{"formula": "the aqueous half-reaction [Ru(C6H5N3)(H2O)5]³⁺ + e⁻ ⇌ [Ru(C6H5N3)(H2O)5]²⁺", "case": "ligand, in any protonation state: benzotriazole", "xc": "r²SCAN-D4/SMD//B3LYP-D4 with 12 explicit outer waters", "remark": "the method's mean absolute error on like measurements is 0.30 V; a structure keeps a stray imaginary mode", "standard redox potential (vs. SHE) [V]": 0.23}
{"formula": "aqueous half-reaction [VO2(OH)2]⁻ + H2O + H⁺ + e⁻ ⇌ [VO(OH)3(H2O)]⁻", "xc": "LC-ωPBE-D3(BJ)/SMD//B3LYP-D4 with no outer waters", "remark": "the same calculation in ωB97M-V/SMD missed its lab check; the method's mean absolute error on like measurements is 0.44 V", "standard redox potential (vs. SHE) [V]": 0.24}
{"formula": "the aqueous half-reaction [Co(NH3)3(H2O)3]³⁺ + e⁻ ⇌ [Co(NH3)3(H2O)3]²⁺", "xc": "ωB97M-V/SMD//B3LYP-D4 with 12 explicit outer waters", "remark": "the method's mean absolute error on like measurements is 0.19 V; a species may have a lower form", "standard redox potential (vs. SHE) [V]": 1.08}
{"formula": "aqueous half-reaction [CoF(H2O)5]²⁺ + e⁻ ⇌ [CoF(H2O)5]⁺", "xc": "ωB97M-V/SMD//B3LYP-D4 with 12 explicit outer waters", "remark": "the method's mean absolute error on like measurements is 0.19 V", "standard redox potential (vs. SHE) [V]": 1.79}
{"formula": "aqueous half-reaction [TiO(H2O)5]²⁺ + H⁺ + e⁻ ⇌ [Ti(OH)(H2O)5]²⁺", "xc": "ωB97M-V/SMD//B3LYP-D4 with no outer waters", "remark": "this method missed its lab check; the method's mean absolute error on like measurements is 0.49 V", "standard redox potential (vs. SHE) [V]": 0.37}
{"formula": "aqueous half-reaction [MoO2(OH)(H2O)3]⁺ + e⁻ ⇌ [MoO(OH)3(H2O)] + H2O", "xc": "ωB97M-V/SMD//B3LYP-D4 with 12 explicit outer waters", "remark": "the method's mean absolute error on like measurements is 0.19 V", "standard redox potential (vs. SHE) [V]": 0.16}
{"formula": "aqueous half-reaction [MnF4(H2O)2]⁻ + e⁻ ⇌ [MnF4]²⁻ + 2 H2O", "xc": "PBE0-D3(BJ)/SMD//B3LYP-D4 with no outer waters and a literature proton hydration energy", "remark": "the same calculation in ωB97M-V/SMD missed its lab check; the method's mean absolute error on like measurements is 0.38 V", "standard redox potential (vs. SHE) [V]": -0.05}
{"formula": "aqueous half-reaction [CeF3(H2O)5]⁺ + e⁻ ⇌ [CeF3(H2O)3] + 2 H2O", "xc": "ωB97M-V/SMD//B3LYP-D4 with no outer waters and a literature proton hydration energy", "remark": "this method missed its lab check; the method's mean absolute error on like measurements is 0.49 V", "standard redox potential (vs. SHE) [V]": 1.13}
{"formula": "the aqueous half-reaction [MoO2Cl(OH)2]²⁻ + H2O + H⁺ + e⁻ ⇌ [MoCl(OH)5]²⁻", "xc": "ωB97M-V/SMD//B3LYP-D4 with no outer waters", "remark": "this method missed its lab check; the method's mean absolute error on like measurements is 0.49 V", "standard redox potential (vs. SHE) [V]": -0.20}
{"formula": "aqueous [RuF2(H2O)4]⁺/[RuF2(H2O)4] redox couple", "xc": "PBE0-D3(BJ)/SMD//B3LYP-D4 with 12 explicit outer waters", "remark": "the method's mean absolute error on like measurements is 0.19 V", "standard redox potential (vs. SHE) [V]": -0.25}
{"formula": "the aqueous half-reaction [Ru(CH3N5)(OH)(H2O)4]²⁺ + e⁻ ⇌ [Ru(CH2N5)(H2O)5]⁺", "case": "ligand, in any protonation state: 5-aminotetrazolate", "xc": "ωB97M-V/C-PCM//B3LYP-D4 with no outer waters and a literature proton hydration energy", "remark": "the same calculation in ωB97M-V/SMD missed its lab check", "standard redox potential (vs. SHE) [V]": 0.79}
{"formula": "electrochemical reduction of [SnF(OH)4(H2O)]⁻(aq) to [SnF(OH)2]⁻(aq) + 3 H2O by 2 e⁻ and 2 H⁺", "xc": "ωB97M-V/SMD//B3LYP-D4 with 12 explicit outer waters plus a DLPNO-CCSD(T) correction found without them", "remark": "the method's mean absolute error on like measurements is 0.09 V", "standard redox potential (vs. SHE) [V]": -0.02}
{"formula": "aqueous half-reaction [FeF4(H2O)2]⁻ + e⁻ ⇌ [FeF4(H2O)2]²⁻", "xc": "r²SCAN-D4/SMD//B3LYP-D4 with 12 explicit outer waters", "remark": "the method's mean absolute error on like measurements is 0.30 V; a structure keeps a stray imaginary mode", "standard redox potential (vs. SHE) [V]": -0.45}
{"formula": "the aqueous half-reaction [Co(NH3)5(H2O)]³⁺ + e⁻ ⇌ [Co(NH3)5(H2O)]²⁺", "xc": "r²SCAN-D4/SMD//B3LYP-D4 with 12 explicit outer waters", "remark": "the method's mean absolute error on like measurements is 0.30 V", "standard redox potential (vs. SHE) [V]": -0.13}
{"formula": "aqueous half-reaction [Cu(S2O3)(H2O)3] + e⁻ ⇌ [Cu(S2O3)(H2O)3]⁻", "case": "ligand, in any protonation state: thiosulfate", "xc": "PBE0-D3(BJ)/SMD//B3LYP-D4 with 12 explicit outer waters", "remark": "the method's mean absolute error on like measurements is 0.19 V", "standard redox potential (vs. SHE) [V]": 0.38}
{"formula": "the aqueous half-reaction [Fe(C2H5NO2)(OH)(H2O)4]²⁺ + e⁻ ⇌ [Fe(C2H4NO2)(H2O)4]⁺ + H2O", "case": "ligand, in any protonation state: glycinate", "xc": "r²SCAN-D4/SMD//B3LYP-D4 with 12 explicit outer waters", "remark": "the method's mean absolute error on like measurements is 0.30 V", "standard redox potential (vs. SHE) [V]": 0.03}
{"formula": "electrochemical reduction of [As(HPO4)(OH)4]⁻(aq) to [As(HPO4)(OH)2]⁻(aq) + 2 H2O by 2 e⁻ and 2 H⁺", "case": "ligand, in any protonation state: phosphate", "xc": "DLPNO-CCSD(T)/CBS//B3LYP-D4 plus ωB97M-V/SMD solvation with no outer waters", "remark": "the same calculation in ωB97M-V/SMD missed its lab check; the method's mean absolute error on like measurements is 0.29 V", "standard redox potential (vs. SHE) [V]": 0.82}
{"formula": "aqueous half-reaction [RuF3(OH)(H2O)2] + e⁻ ⇌ [RuF3(OH)(H2O)2]⁻", "xc": "r²SCAN-D4/SMD//B3LYP-D4 with 12 explicit outer waters", "remark": "the method's mean absolute error on like measurements is 0.30 V", "standard redox potential (vs. SHE) [V]": 0.16}
{"formula": "the aqueous half-reaction [CrO2F(OH)] + 2 H2O + 3 H⁺ + 3 e⁻ ⇌ [CrF(OH)2(H2O)3]", "xc": "PBE0-D3(BJ)/SMD//B3LYP-D4 with no outer waters", "remark": "the same calculation in ωB97M-V/SMD missed its lab check; the method's mean absolute error on like measurements is 0.38 V", "standard redox potential (vs. SHE) [V]": 1.32}
{"formula": "aqueous half-reaction [MoO(OH)3(H2O)] + H2O + e⁻ ⇌ [Mo(OH)5(H2O)]⁻", "xc": "ωB97M-V/SMD//B3LYP-D4 with no outer waters and a literature proton hydration energy", "remark": "this method missed its lab check; the method's mean absolute error on like measurements is 0.49 V", "standard redox potential (vs. SHE) [V]": -0.87}
{"formula": "aqueous half-reaction [Cu(CH2N5)2(H2O)3] + e⁻ ⇌ [Cu(CH2N5)2]⁻ + 3 H2O", "case": "ligand, in any protonation state: 5-aminotetrazolate", "xc": "r²SCAN-D4/SMD//B3LYP-D4 with no outer waters and a literature proton hydration energy", "remark": "the same calculation in ωB97M-V/SMD missed its lab check; the method's mean absolute error on like measurements is 0.26 V", "standard redox potential (vs. SHE) [V]": 0.49}
{"formula": "aqueous half-reaction [MoO(OH)2(H2O)3]⁺ + e⁻ ⇌ [Mo(OH)4(H2O)2]", "xc": "LC-ωPBE-D3(BJ)/SMD//B3LYP-D4 with no outer waters and a literature proton hydration energy", "remark": "the same calculation in ωB97M-V/SMD missed its lab check; the method's mean absolute error on like measurements is 0.44 V", "standard redox potential (vs. SHE) [V]": -0.30}
{"formula": "aqueous half-reaction [RuO2F(OH)(H2O)] + H2O + 2 e⁻ ⇌ [RuF(OH)5]²⁻", "xc": "ωB97M-V/SMD//B3LYP-D4 with no outer waters and a literature proton hydration energy", "remark": "this method missed its lab check; the method's mean absolute error on like measurements is 0.49 V; a species may have a lower form", "standard redox potential (vs. SHE) [V]": 0.94}
{"formula": "aqueous half-reaction [Co(CH2N5)(H2O)5]²⁺ + e⁻ ⇌ [Co(CH2N5)(H2O)5]⁺", "case": "ligand, in any protonation state: 5-aminotetrazolate", "xc": "r²SCAN-D4/SMD//B3LYP-D4 with no outer waters and a literature proton hydration energy", "remark": "the same calculation in ωB97M-V/SMD missed its lab check; the method's mean absolute error on like measurements is 0.26 V; a ligand is largely a radical, so the oxidation state is only formal", "standard redox potential (vs. SHE) [V]": 1.32}